DFT results

crystal	space group	case	functional	remark	result
NaAgTa₂N₄	I-4	-	PET-OMAD-S (machine-learned potential)	-	mean atomic volume 15 Å³/atom
ScTi₃(001)	Pmmn	5.2 Å slab	DFT (PBEsol)	-	γ_surf 1.7 J/m2
NiZnGa	Pmmm	neutral Zn interstitial (Znᵢ), 36 atoms/cell	r2SCAN meta-GGA	-	maximum host-atom displacement Δr_max 1.172 Å
HfNb5Mn4Ru2	Imm2	middle pair	BEEF-vdW	-	average DOS within approximately ±0.4 eV of the Fermi level 0.609 states/eV per atom
Ta₂NiGe(100)	P2₁/m	9.6 Å slab	r2SCAN meta-GGA	-	average DOS within approximately ±0.2 eV of the Fermi level 0.733 states/eV per atom
Pb₆Se₅Te(010)	C2/m	6.5 Å slab	HSE06 hybrid DFT	doubtful: it includes the strain energy of another functional's geometry	γ_surf 0.6 J/m2
Mg2CoBr6	P-31m	-	HSEsol	-	maximum spin magnetic moment on a single atom 2.649 μB
GaAl₄PAs₄	P1	S replacing As (SAs) (site 4 of 4), site fraction 1/12	DFT-LDA	doubtful: it includes the strain energy of another functional's geometry	energy of substitution -0.1 eV